First-principles data

intermetallic Sc2MgAg (#225); r2SCAN; Sc 3d orbital occupancy per atom: 1.9; centre of gravity of the occupied Sc 3d states with respect to the Fermi energy: -1.29 eV; Ag 4d orbital occupancy per atom: 9.7; centre of gravity of the occupied Ag 4d states with respect to the Fermi energy: -5.09 eV
intermetallic Mg3Pd2In9 (#71); r2SCAN; hyperbolic bandwidth: 0.00 eV; average interband ε₂ between 800 and 2500 nm: 64
intermetallic La2Cu4AgGa3 (#115); r2SCAN; average net Bader charge per La atom: 1.55 e; average net Bader charge per Cu atom: -0.46 e; average net Bader charge per Ag atom: -0.44 e; average net Bader charge per Ga atom: -0.28 e
C12H17NS2 (P21); r²SCAN+rVV10; mean atoms-in-molecules (AIM) basin volume for C: 9.3 Å3; mean atoms-in-molecules (AIM) basin volume for H: 6.3 Å3; mean atoms-in-molecules (AIM) basin volume for N: 13.5 Å3; mean atoms-in-molecules (AIM) basin volume for S: 26.7 Å3
strontium platinum antimonide (Sr6PtSb2) (#189); r²SCAN+rVV10; Pt 5d orbital occupancy per atom: 9.5; centre of gravity of the occupied Pt 5d states with respect to the Fermi energy: -2.71 eV; Sb 5s orbital occupancy per atom: 1.8; centre of gravity of the occupied Sb 5s states with respect to the Fermi energy: -9.29 eV; Sb 5p orbital occupancy per atom: 5.0; centre of gravity of the occupied Sb 5p states with respect to the Fermi energy: -2.48 eV
intermetallic Sc4Cu2AgZn (#166); r2SCAN; shear modulus μ: 41.1 GPa; tensile modulus: 107 GPa; Poisson's ratio (μ): 0.30; crystallographic density Dx: 5.50 g/cm3; K: 90.0 GPa; elastic anisotropy index Aᵁ: 0.58
intermetallic LaMg2Rh2 (#139); r2SCAN; principal EFG component Vzz at the La site: 7.25 ×10²¹ V/m²; EFG asymmetry (La): 0.00; absolute value of eQV_zz/h at the lanthanum nucleus: 36.1 MHz; highest-frequency La NQR line: 7.74 MHz; principal EFG component Vzz at the Mg site: 0.16 ×10²¹ V/m²; EFG asymmetry (Mg): 0.00
C9H12O5 (#2); r²SCAN+rVV10; hole eff. mass (a direction): 7.0 m_0; effective hole mass parallel to b: 11 m_0